First-principles data

Q: What does r2SCAN+rVV10 give for the band of the rock of CH3 bonded to Si (the highest in wavenumber of 3 such; 3 modes per cell) at the reacting site after the step O-H* + SiMe3(NMe2) → O-SiMe3* + HNMe2 on hydroxylated α-quartz SiO₂(0001) with 9.7 geminal Si–OH per nm² (slab model with a cell area of 1.4 nm²) (remark: not checked against measurements; the product may have lower forms)?
A: The infrared intensity (per cell, field normal to the surface) is 93 km/mol.

Q: What does GGA-PBEsol give for the band of the skeletal bend at Si bonded to two C, N and O (mixed with the skeletal bend at N bonded to two C and Si; In-O stretch of OH bonded to Ga and In; one mode per cell) at the reacting site before the step O-H* + O-SiMe2(NMe2)* → (O)2SiMe2* + HNMe2 (earlier: SiMe2(NMe2)2 binds at O-H and loses NMe2 as HNMe2) on amorphous InGaZnO4 with 6.9 OH per nm² (1.2 nm² cell) (remark: not checked against measurements; one small patch, and a learned potential made the glass; less sure, as it couples to atoms that were held; rough, from few k-points)?
A: The infrared intensity (per cell, summed over both in-plane directions) is 44 km/mol.

Task: estimate the GGA-PBEsol result for the band of the antisymmetric deformation of SiH3 bonded to Si (2 modes per cell) at the reacting site after the step Si2H6(g) → Si2H5* + H* (at two neighbouring top atoms (bare Si and bare Si)) on otherwise hydrogen-terminated Si(111) surface (slab model with a cell area of 1.2 nm²) (remark: not checked against measurements; the product may have lower forms).
Answer: infrared intensity (per cell, field normal to the surface) 33 km/mol

Q: What does rev-vdW-DF2 give for the band of the bend of NH bonded to two Si (the 3rd highest in wavenumber of 3 such; one mode per cell) at the reacting site after the step N-HfCl3* + NH3 → N-HfCl2(NH2)* + HCl (earlier: HfCl4 binds at N-H and loses Cl as HCl) on β-Si₃N₄(0001) functionalized with NH₂ at 6.0/nm² and NH at 6.0/nm² (slab model with a cell area of 1.5 nm²) (remark: not checked against measurements; the product may have lower forms; less sure, as it couples to atoms that were held)?
A: The infrared intensity (per cell, field normal to the surface) is 4.8 km/mol.

Task: estimate the r2SCAN+rVV10 result for the band of the rock of NH2 bonded to two Ru (2 modes per cell) at the reacting site after the step N2H4 → NH2* + NH2* (N2H4 dissociates at its N-N bond) on bare Ru(0001) (1.0 nm² cell) (remark: not checked against measurements; the product may have lower forms).
Answer: infrared intensity (per cell, field normal to the surface) 0.0 km/mol